Computed values

PBEsol on HSE06 geometries predicts that Ti on La's site in hexagonal La2O3 in P-3m1 (charge +2, spin 1/2, about Cs symmetry, nucleus: La with 7 O at 2.34 to 2.80 Å, 2.8 Å from the atom with the most spin, mean of 2 alike) (remark: the isotropic part lacks core polarization) has a ¹³⁹La isotropic hyperfine coupling constant of -8.18 MHz and an anisotropic HF constant b of ¹³⁹La (defined by A∥ = a + 2b) of -0.58 MHz.